DFT results

According to DFT-PBE, NiAs-type CrSb (space group P6$_{3}$/mmc) has a minimum optical phonon frequency ω$_{min}$ at the Γ point (imaginary modes negative) of 131.1 cm-1. According to CHGNet 0.3.0 (machine-learned potential), WTiO4 (space group Cmmm) (remark: doubtful: it relaxed to a cell whose proportions differ from the given one's by over 8%) has a minimum optical phonon frequency ω$_{min}$ at the Γ point (imaginary modes negative) of -186.6 cm-1. According to DFT-r2SCAN, MgZnPI (space group P3m1) has a minimum optical phonon frequency ω$_{min}$ at the Γ point (imaginary modes negative) of 56.42 cm-1. According to DFT-r2SCAN, InAs (+2.25% (110) biaxial strain, out-of-plane dimension fixed) has a minimum optical phonon frequency ω$_{min}$ at the Γ point (imaginary modes negative) of 195.6 cm-1. At the GFN1-xTB (tight binding) level, Al$_{3}$P$_{2}$As (space group P3m1) (+0.75% uniaxial strain parallel to [0001]) shows a minimum optical phonon frequency ω$_{min}$ at the Γ point (imaginary modes negative) of 60.76 cm-1. At the SevenNet-l3i5 (machine-learned potential) level, Ag3Bi2SbTe6 (space group P-3m1) shows a minimum optical phonon frequency ω$_{min}$ at the Γ point (imaginary modes negative) of -31.30 cm-1. According to non-SCC DFTB (tight binding), orthorhombic tridymite (SiO$_{2}$) (space group C222$_{1}$) ((001)-plane biaxial strain: -1%) has a minimum optical phonon frequency ω$_{min}$ at the Γ point (imaginary modes negative) of 58.76 cm-1. At the DFT-PBEsol level, TiSiO$_{4}$ (space group Cmmm) (at the lattice parameters of SnSiO$_{4}$) shows a minimum optical phonon frequency ω$_{min}$ at the Γ point (imaginary modes negative) of -137.3 cm-1.